According to r2SCAN+rVV10 with HSE06 band edges, Fd-3m Ge(100) on Pm-3m BaSnO3(100) has a VBM of Ge relative to BaSnO$_{3}$ of 2.83 eV and a CBM of Ge relative to BaSnO$_{3}$ of 0.917 eV.
At the r2SCAN+rVV10 with HSE06 band edges level, SiC (110) [F$\bar{4}$3m] covered by PdCu$_{3}$ (110) (remark: this method failed a lab check: a barrier's change between two metals on one substrate) shows an n-type SBH of 0.726 eV and a p-type SBH of 1.50 eV.
At the r2SCAN+rVV10 with HSE06 band edges level, I-42m Cu2CdGeTe4(001) on F-43m InP(100), fit 2 shows a VBM of Cu$_{2}$CdGeTe$_{4}$ relative to InP of -0.0738 eV and a CBM of Cu$_{2}$CdGeTe$_{4}$ relative to InP of -0.931 eV.
At the r2SCAN+rVV10 level, I-42d CuBSe2(103) on I-42d CuGaS2(103) shows a work of separation of 1.71 J/m², a d$_{min}$ (film–substrate) of 1.93 Å and a dipole potential step across the interface of -0.469 eV.
At the r2SCAN+rVV10 with HSE06 band edges level, rhombohedral MoS$_{2}$ (0001) covered by RhSi (111) (remark: this method failed a lab check: a barrier's change between two metals on one substrate) shows an n-type SBH of 0.601 eV and a p-type SBH of 0.810 eV.
According to r2SCAN, amorphous HfSiO$_{4}$ with a Be metal gate (remark: a learned potential made the glass; this method failed a lab check: effective work function on HfO₂) has an effective gate work function φ$_{m}$,eff of 3.92 eV.
According to r2SCAN+rVV10, HfTe$_{5}$ (010) with a Sn (110) overlayer has a work of separation of 0.281 J/m², a d$_{min}$ (film–substrate) of 3.52 Å and a contact potential of -0.0735 eV.
At the r2SCAN+rVV10 with HSE06 band edges level, a PbSe (100)/Ba$_{2}$ZrO$_{4}$ (001) stack shows a VBM of PbSe relative to Ba$_{2}$ZrO$_{4}$ of 2.79 eV and a CBM of PbSe relative to Ba$_{2}$ZrO$_{4}$ of -1.51 eV.